{"formula": "AgAlSiO4", "sg": "#161", "xc": "r2SCAN", "electronic permittivity": 2.27, "lowest optical vibration at Γ [cm⁻¹]": 31, "highest vibration at Γ, with the longitudinal shift [cm⁻¹]": 1133, "mean frequency of the polar vibrations [cm⁻¹]": 210}